{"formula": "TaMo3N4", "sg": "C2/m", "xc": "r²SCAN", "calculated energy gap [eV]": 0.00}